DFT results

Compound & System & Functional & Remark & Hirshfeld moment of Rh [μB] & Net spin moment [μB] \\
\hline
free-standing monolayer 1H-MoS$_2$ with a 21.8°, S-S-bonded 5-7 tilt boundary and one adsorbed Rh atom & in the ground-state configuration & r²SCAN+rVV10 & the spin state depends on the k-mesh & 0.00 & 3 \\
one Rh atom on free-standing monolayer 1T-HfSe2 with one Se vacancy in the upper face & at the transition state for passing through & r²SCAN+rVV10 & the spin state depends on the k-mesh & 0.20 & 1 \\